DFT results

formula, space group, system, method, remark, surface energy [J/m²]
RhPt4, I4/m, "(110) surface, 4.4 Å film", SevenNet-l3i5 (machine-learned potential), -, 1.7
(1 0 0) Ba3Pd2Ga2 surface, "Immm, #71", 4.3 Å thick, r2SCAN, -, 0.6
(0 1 0) Y5S6 surface, "C2/m, #12", 5.8 Å thick, r2SCAN, -, 1.5
(1 1 0) Cu3AsSe4 surface, "Pmn21, #31", 10.1 Å thick, GAM, doubtful: it includes the strain energy of another functional's geometry, 0.2
(11-20) Li3AcBi2 surface, "P-3m1, #164", 9.5 Å thick, optPBE-vdW, doubtful: it includes the strain energy of another functional's geometry, 0.7
(1 0 0) Fe4ZnGa surface, "C2/m, #12", 14.0 Å thick, WC, doubtful: it includes the strain energy of another functional's geometry, 3.0
La6PS5, C2/m, "(010) surface, 18.6 Å film", r2SCAN, -, 1.0
(1 1 0) Ca2PtAu surface, "P4/mmm, #123", 12.4 Å thick, HSE03, doubtful: it includes the strain energy of another functional's geometry, 0.7
(10-11) Rh3Sn4 surface, "R-3m, #166", 10.5 Å thick, PBEsol, -, 1.1
(1 0 1) Ti4SiBi2 surface, "I4/mcm, #140", 8.9 Å thick, optB88-vdW, doubtful: it includes the strain energy of another functional's geometry, 1.6
(0 1 0) Au6CuAl2 surface, "Fmmm, #69", 11.2 Å thick, PET-OMat-S (machine-learned potential), -, 0.7
TiNbAlN, P-6m2, "(11-20) surface, 7.5 Å film", r2SCAN+SOC, -, 2.3
SrAuP, I41md, "(100) surface, 10.7 Å film", WC, doubtful: it includes the strain energy of another functional's geometry, 0.9
(11-20) AgRu surface, "R-3m, #166", 6.8 Å thick, r2SCAN, -, 1.6
(1 0 0) Cu2GeSe3 surface, "Cmc21, #36", 11.7 Å thick, HSEsol, doubtful: it includes the strain energy of another functional's geometry, 0.2
(1 0 0) ordered In0.6Ga0.4As0.6Sb0.4 surface, "Imm2, #44", 8.6 Å thick, PET-MAD-S 1.6 (machine-learned potential), -, 0.5
(0 1 0) ordered Cd0.5Zn0.5O surface, "Cmc21, #36", 12.6 Å thick, HSE06, -, 1.1
(0 1 0) Y3Co2Sn3 surface, "C2/m, #12", 8.6 Å thick, HSE06, doubtful: it includes the strain energy of another functional's geometry, 1.6
(1 0 0) NaPSe3 surface, "P-1, #2", 5.9 Å thick, PBEsol, -, 0.1
ZrTaO4, P21/c, "(001) surface, 7.9 Å film", LDA, doubtful: it includes the strain energy of another functional's geometry, 1.7
(1 0 0) LaRu2Si2N surface, "I4/mmm, #139", 6.1 Å thick, r2SCAN+SOC, -, 2.1
(1 0 0) Cu2ZnO3 surface, "Pmmn, #59", 3.9 Å thick, MACE-MPA-0 (machine-learned potential), -, 0.8
(1 1 0) Ta3Mo2Fe surface, "P4/mmm, #123", 6.7 Å thick, EAM (force field), -, 2.2
(11-20) RbBrF6 surface, "R-3m, #166", 3.9 Å thick, PBEsol, -, 0.1